BiFeO$_{4}$ (I4$_{1}$md), (110) surface, film thickness 7.3 Å; r2SCAN; net magnetization 0.50 μB/atom
CoAg (P-3m1), (10-10) surface, 7.0 Å film; r2SCAN; WF 4.58 eV
CuAu$_{2}$Ta (P4/mmm), (110) surface, film thickness 4.1 Å; HSE06; DOS within ~0.2 eV of E$_{F}$ 0.575 states/eV per atom
CoGeO3 (C2/c), Ga substituting for Ge, 1 in 8; HSE06; theoretical maximum bandgap in the neighbourhood of the Fermi energy 1.154 eV; theoretical energy gap between occupied and unoccupied states 0.691 eV; cell spin magnetic moment 25 μB; largest atomic spin magnetic moment 3.099 μB
Ca$_{2}$Sr$_{5}$ (C2/m), (010) surface, film thickness 8.7 Å; r2SCAN; WF 2.58 eV
Sc3MnAl3Si2 (P-62m), (10-10) surface, 11.4 Å film; HSE06 (remark: not the ground state); net magnetization 0.34 μB/atom
Cr3Ge (Pm-3n), Mn substituting for Ge, 1 in 8; r2SCAN (remark: doubtful); cell spin magnetic moment 2.656 μB
ReMoS$_{2}$Se$_{2}$ (Pm), 2D form, 1L; rev-vdW-DF2; ΔH$_{f}$ -0.49 eV/atom
In$_{2}$YKCl$_{6}$ (R3), thallium at the indium position (site 2 of 2), 1/6 substitution; HSE06; unit cell dimension a 7.797 angstrom; c 19.56 angstrom; average nearest-neighbor distance at the 6-coordinate dopant site 3.271 angstrom; volumetric strain based on volume per atom 0.086 %
RhInO$_{3}$ (Pnma); HSE06; ΔH$_{f}$ -1.22 eV/atom
Al$_{3}$Ga$_{2}$N$_{5}$ (R3m), neutral native nitrogen interstitial, 40-atom host supercell; r2SCAN+D3(BJ)-ATM; cell spin magnetic moment 1 μB; largest atomic spin magnetic moment 0.416 μB
Ga$_{2}$AlNi$_{3}$Gd$_{3}$ (Amm2); PBEsol; average distance between Ga and its 12 nearest neighbours 2.896 angstrom
rubidium hydrosulfide (R3m), (11-20) surface, film thickness 7.7 Å; optB86b-vdW (remark: doubtful: it includes the strain energy of another functional's geometry); E$_{surf}$ 0.28 J/m2
AlCuNiIr, film with its surfaces parallel to the (110) planes, ca. 8 Å thick, outermost aluminum exchanged for cobalt; HSE06; net magnetization 0.57 μB/atom
Zr$_{4}$HfC$_{5}$ (C2/m), neutral carbon vacancy (site 3 of 3), supercell size: 30 atoms, reference: pure elements; HSE06 (remark: doubtful: it includes the strain energy of another functional's geometry); formation energy E$_{f}$ 0.73 eV
AlIr$_{3}$V$_{2}$ (P4/mmm); r2SCAN; DOS within ~0.2 eV of E$_{F}$ 0.744 states/eV per atom
Cu$_{5}$Pd$_{4}$ (Immm), neutral copper vacancy (next to 8 Cu and 4 Pd), 27-atom host supercell; PBEsol; DOS within ~0.4 eV of E$_{F}$ 0.708 states/eV per atom
ThSi2-type yttrium disilicide (I4$_{1}$/amd), lanthanum at the yttrium position, 1/10 substitution; PBEsol; DOS within ~0.4 eV of E$_{F}$ 0.446 states/eV per atom
PtAs2 (Pa-3); r2SCAN; conduction-band effective mass 0.12 mₑ
Ga$_{6}$Te$_{5}$Se (Cm), 2D form, 1L; HSE06+D3 (remark: doubtful); ionisation energy 5.46 eV
Al$_{3}$In$_{2}$RhY$_{3}$ (P-62m), (10-10) surface, film thickness 6.2 Å; HSE12; theoretical E$_{gap}$ 0.00 eV
TiRh3 (Pm-3m), Re substituting for Ti, 1 in 8; HISS; DOS within ~0.4 eV of E$_{F}$ 0.406 states/eV per atom
Sn$_{2}$HfSiO$_{8}$ (Immm), (001) surface, film thickness 10.0 Å; PBEsol; electron affinity (EA) 5.43 eV
V$_{2}$RbCsN$_{4}$ (F-43m); HSE06; bulk modulus 120 GPa